Calculated properties

- hydroxylated monoclinic HfO2(-111), with 2.3 terminal OH and 2.3 bridging OH per nm², O atom (bonded to H and Si, and to Hf of the surface; donating an H bond to O) of intact adsorbed SiMe3(OH), coverage 0.76 per nm²: r2SCAN ΔSCF on r2SCAN+rVV10 geometries (remark: its lab check passed, but had no case like this) core-level O 1s binding energy (from the vacuum level of the adsorbate-free surface, calibrated to one measured line) 537.14 eV, core-level O 1s binding-energy shift (relative to the substrate's own line) 1.94 eV, initial-state part of the O 1s shift (relative to the substrate's own line) 0.69 eV, final-state (screening) part of the O 1s shift (relative to the substrate's own line) 1.25 eV
- amorphous In-Ga-Zn-O (In:Ga:Zn = 1:3:6), O atom (bonded to 1 Ga and 2 Zn; 3.22 Å from the defect) at interstitial H (charge +1; as a hydroxyl; nearest metals Ga at 2.5 Å, Zn at 2.6 Å, In at 3.0 Å, Zn at 3.0 Å and Zn at 3.1 Å): DFT-r2SCAN (remark: not checked against measurements; a learned potential made the glass; without the cell's charged background, about 0.2 eV higher per unit of positive charge; with the core hole its sign may differ) initial-state O 1s binding-energy shift (relative to its element's mean in the defect-free film) 0.16 eV, initial-state O 1s binding-energy shift (relative to the same atom without the defect) 0.11 eV